formula, symmetry, theory, result
scandium silicide (Sc2Si3), Imm2, DFT (r2SCAN), "density of states within about 0.2 eV of the Fermi level 0.343 states/eV per atom; Drude plasma energy (mean over directions) 2.791 eV; resistivity times mean free path, ρλ (mean over directions) 29.76 10⁻¹⁶ Ω m²"
C2 P1 Si1 V4, P-6m2, r2SCAN+D3(BJ)-ATM, density of states within about 0.2 eV of the Fermi level 0.522 states/eV per atom